First-principles data

compound	symmetry	theory	linear pressure coefficient of Eg [meV/GPa]	theoretical volumetric deformation potential of the energy gap [eV]	theoretical slope of the minimum direct gap vs. ln(V/V0) [eV]	bulk modulus (K) [GPa]
In2SiF8	C2/m	r2SCAN+rVV10	15.6	-0.71	-1.53	45.9